We ran r2SCAN on triclinic ThV2O7·2H2O in P-1, No. 2 and found that its EFG V_zz (Th) is -26.5 ×10²¹ V/m², its EFG asymmetry parameter η at the Th site is 0.69, its size of the Th NMR quadrupolar coupling C_Q is 1996 MHz and its highest NQR transition frequency for Th is 556 MHz. We ran r2SCAN on Na4Ga3Ge3O12Cl sodalite and found that its EFG V_zz (Na) is -0.199 ×10²¹ V/m², its EFG asymmetry parameter η at the Na site is 0.00, its size of the Na NMR quadrupolar coupling C_Q is 0.501 MHz, its highest NQR transition frequency for Na is 0.251 MHz, its EFG V_zz (Ga) is -0.47 ×10²¹ V/m² and its EFG asymmetry parameter η at the Ga site is 0.00.